Calculated properties

compound; space group; theory; Zn–Zn nearest-neighbor distance [Å]; nearest-neighbour bond length d(Ag–Zn) [Å]; nearest-neighbour bond length d(Ba–Ag) [Å]
Ba2AgZn3; Fmmm; r²SCAN; 2.62; 2.72; 3.49